[r2SCAN with half a core hole] amorphous Ga-Zn-O with Ga:Zn = 1:5, O atom (neighbours Zn at 1.96 Å (which has 4 O), Zn at 1.97 Å (4 O), Zn at 2.02 Å (4 O), Zn at 2.07 Å (4 O)), pristine, quenched model 4, 1 eV broadening, energies calibrated against the measured ZnO peak (remark: not checked against measurements; a learned potential made the glass): O K-edge absorption cross section at the 1st of 3 peaks = 1.15 Mb, O K-edge absorption cross section at the 2nd of 3 peaks = 1.24 Mb, oxygen K-edge X-ray absorption cross section at peak 3 of 3 = 0.52 Mb
[LAK with a full core hole on r2SCAN geometries] a-In–Ga–Zn–O with cation ratio In:Ga:Zn = 2:3:1, O atom (neighbours Ga at 1.88 Å (which has 5 O), Ga at 1.97 Å (5 O), In at 2.14 Å (6 O), In at 2.26 Å (6 O)), pristine, quenched model 3, 1 eV broadening, energies calibrated against the measured ZnO peak (remark: not checked against measurements; a learned potential made the glass): O K-edge absorption cross section at the 1st of 3 peaks = 1.12 Mb, O K-edge absorption cross section at the 2nd of 3 peaks = 0.82 Mb, oxygen K-edge X-ray absorption cross section at peak 3 of 3 = 0.65 Mb
[r2SCAN with half a core hole] a-In–Ga–Zn–O with cation ratio In:Ga:Zn = 2:1:3, O atom (neighbours Ga at 1.86 Å (which has 4 O), Zn at 2.10 Å (4 O), Zn at 2.19 Å (4 O), In at 2.19 Å (5 O); 2.37 Å from the defect) at an O vacancy (charge 0; the missing O was bonded to 2 In, 1 Ga and 1 Zn; nearest metals In at 1.9 Å, In at 2.2 Å, Ga at 2.4 Å, Zn at 3.0 Å and Zn at 3.4 Å), broadening of 1 eV, energy axis shifted so the ZnO peak matches experiment (remark: not checked against measurements; a learned potential made the glass; includes a lasting rearrangement of the glass): O K-edge absorption cross section at the 1st of 3 peaks = 1.24 Mb, O K-edge absorption cross section at the 2nd of 3 peaks = 0.81 Mb, oxygen K-edge X-ray absorption cross section at peak 3 of 3 = 0.41 Mb
[LAK with a full core hole on r2SCAN geometries] a-In–Ga–Zn–O with cation ratio In:Ga:Zn = 1:1:2, O atom (neighbours Ga at 1.86 Å (which has 4 O), In at 2.07 Å (6 O), In at 2.09 Å (5 O)), pristine, quenched model 8, 1 eV broadening, energies calibrated against the measured ZnO peak (remark: not checked against measurements; a learned potential made the glass): O K-edge absorption cross section at the 1st of 3 peaks = 1.11 Mb, O K-edge absorption cross section at the 2nd of 3 peaks = 0.76 Mb, oxygen K-edge X-ray absorption cross section at peak 3 of 3 = 0.56 Mb
[r2SCAN with a full core hole] amorphous In-Ga-Zn oxide (In:Ga:Zn = 1:2:1), O atom (neighbours Ga at 1.84 Å (which has 4 O), Zn at 1.93 Å (4 O), Zn at 1.96 Å (4 O)), defect-free, quenched sample 8, 1 eV broadening, energy scale calibrated to ZnO's measured peak (remark: not checked against measurements; a learned potential made the glass): O K-edge absorption cross section at the 1st of 3 peaks = 1.17 Mb, O K-edge absorption cross section at the 2nd of 3 peaks = 0.89 Mb, oxygen K-edge X-ray absorption cross section at peak 3 of 3 = 0.45 Mb
[r2SCAN with half a core hole] a-In–Ga–Zn–O with cation ratio In:Ga:Zn = 5:1:6, O atom (neighbours Ga at 1.83 Å (which has 4 O), Zn at 1.98 Å (5 O), In at 2.14 Å (6 O), Zn at 2.35 Å (5 O)), pristine, quenched model 5, 1 eV broadening, energies calibrated against the measured ZnO peak (remark: not checked against measurements; a learned potential made the glass): O K-edge absorption cross section at the 1st of 2 peaks = 0.95 Mb, O K-edge absorption cross section at the 2nd of 2 peaks = 1.31 Mb
[r2SCAN with a full core hole] amorphous InGaZnO4 of low density (4.75 g/cm³), O atom (neighbours Ga at 1.81 Å (which has 4 O), Zn at 1.84 Å (3 O), Zn at 1.91 Å (4 O)), defect-free, quenched sample 7, 1 eV broadening, energy scale calibrated to ZnO's measured peak (remark: not checked against measurements; a learned potential made the glass): O K-edge absorption cross section at the 1st of 2 peaks = 1.16 Mb, O K-edge absorption cross section at the 2nd of 2 peaks = 0.42 Mb
[r2SCAN with half a core hole] a-In–Ga–Zn–O with cation ratio In:Ga:Zn = 1:3:6, O atom (neighbours Zn at 1.85 Å (which has 3 O), Zn at 2.03 Å (4 O), Zn at 2.07 Å (4 O), In at 2.18 Å (5 O)), pristine, quenched model 8, 1 eV broadening, energies calibrated against the measured ZnO peak (remark: not checked against measurements; a learned potential made the glass): O K-edge absorption cross section at the 1st of 4 peaks = 0.80 Mb, O K-edge absorption cross section at the 2nd of 4 peaks = 1.08 Mb, oxygen K-edge X-ray absorption cross section at peak 3 of 4 = 1.04 Mb, σ_peak (O K-edge, peak 4 of 4) = 0.48 Mb